1. L12 NiPt3 (Pm-3m): DFT (PBE) (remark: doubtful) net magnetic moment μ 0.3 Bohr magnetons per atom
2. chalcopyrite CuGaSe2 (I-42d), +0.5% uniaxial strain along [001]: PBEsol+D3(BJ) lowest optical phonon frequency at Γ (imaginary shown as negative) 56.17 1/cm
3. cubic PbTiO3, at 4 GPa: DFT (PBEsol) lowest optical phonon frequency at Γ (imaginary shown as negative) -131.5 1/cm
4. CuAu-I ordered In0.5Ga0.5As (P-4m2), +1% uniaxial strain along [110]: PET-OMat-S (machine-learned potential) average volume per atom 27 Å^3/atom